When a free-standing (100) film of 8 cation layers cut from tetragonal (P42/nmc) Hf0.5Zr0.5O2 (indexed on a 3.6 × 3.6 × 5.2 Å cell, Hf and Zr in alternate planes, with 1 H2O taken up on each face per 37 Å² cell) is calculated with r2SCAN+rVV10 (remark: not checked against measurements; it may have no barrier to the lower form; sensitive to the arrangement of H; only metastable), the effective co-ordination number of cation layer 7, counting inwards from the face whose vacuum level is higher is 7.0 and the effective co-ordination number of cation layer 8, counting inwards from the face whose vacuum level is higher is 5.9.